Relaxed structures from a DFT study of a free-standing (101) film of 8 cation layers cut from polar orthorhombic (Pca21) ZrO2; polar axis c, 1×2 cell, with 1 × (F⁻ added on the positive face and O replaced by F on the negative face) per 74 Å² cell

They can include metastable forms, forms that only their symmetry keeps from distorting, and reference structures, such as a clean host or a free molecule. Many lattices were held, and may come from another functional. Learned potentials proposed many of the starting structures, and made any amorphous part.

A film (2 F, 63 O and 32 Zr atoms), relaxed in r2SCAN+rVV10:
97
Lattice="5.0622 0 0 0 14.6506 0 0 0 30.4" pbc="T T F"
F 0.586 7.545 7.009
O 4.113 10.59 8.735
O 4.96 2.265 8.886
O 2.243 5.73 8.891
Zr 0.955 7.323 8.877
O 2.139 13.239 8.945
O 2.339 2.051 9.086
O 1.62 9.441 9.07
O 4.876 5.496 9.25
Zr 0.748 11.446 9.186
Zr 1.164 0.355 9.338
Zr 1.112 3.896 9.341
O 4.801 13.36 9.345
O 4.401 7.895 9.994
Zr 3.26 9.555 10.284
Zr 3.714 2.16 10.57
Zr 3.491 5.99 10.656
O 2.136 11.4 10.737
Zr 3.432 12.998 10.725
O 2.609 4.018 10.781
O 2.037 7.505 10.816
O 2.517 0.194 10.958
O 0.126 0.802 11.014
O 0.119 3.649 11.148
O 4.736 11.15 11.073
O 4.747 6.402 12.316
O 2.517 9.526 12.411
O 4.706 13.432 12.483
O 2.871 2.155 12.558
Zr 1.134 11.071 12.629
Zr 1.141 0.17 12.731
Zr 1.507 3.719 12.697
O 2.361 5.665 12.72
Zr 1.273 7.647 12.731
O 2.226 12.895 12.782
O 0.054 9.277 12.995
O 0.436 2.015 13.406
Zr 3.84 5.782 14.209
O 2.505 0.239 14.348
O 0.359 4.517 14.293
O 2.591 7.703 14.319
Zr 3.644 13.001 14.302
O 0.009 11.525 14.362
Zr 3.78 1.865 14.493
O 2.805 3.732 14.542
Zr 3.775 9.403 14.514
O 2.503 11.043 14.589
O 0.046 7.376 14.78
O 5.008 14.581 14.826
Zr 1.403 3.821 16.102
O 2.845 5.82 16.073
O 4.948 2.427 16.183
O 4.861 9.783 16.22
O 2.695 13.113 16.217
O 2.484 1.775 16.343
Zr 1.447 7.328 16.279
Zr 1.306 11.162 16.301
Zr 1.326 0.031 16.369
O 2.42 9.164 16.442
O 0.397 5.443 16.862
O 0.247 12.869 16.877
O 2.64 3.86 17.725
O 0.196 7.79 17.862
Zr 3.772 2.006 17.98
O 2.527 11.213 17.956
O 0.274 0.609 18.109
Zr 3.828 5.445 18.081
Zr 3.818 9.275 18.071
O 2.737 7.266 18.215
Zr 3.769 12.816 18.216
O 2.749 0.02 18.337
O 4.942 10.977 18.578
O 4.924 3.554 18.707
Zr 1.308 7.371 19.705
O 2.559 2.212 19.81
O 2.443 9.347 19.765
Zr 1.387 0.106 19.94
O 2.377 5.373 19.922
O 4.886 5.905 19.963
O 2.341 12.719 20.036
O 4.938 8.865 20.102
Zr 1.204 10.969 20.149
O 4.897 13.282 20.113
Zr 1.061 3.801 20.337
O 0.205 1.633 20.767
O 2.227 7.461 21.483
O 2.691 0.208 21.591
Zr 3.493 2.116 21.59
Zr 3.606 5.738 21.614
Zr 3.633 9.06 21.59
O 4.894 10.97 21.611
Zr 3.641 12.588 21.698
O 4.739 3.994 21.774
O 2.47 10.872 21.925
O 2.328 3.715 22.029
O 4.457 7.354 22.426
F 4.225 13.327 23.391
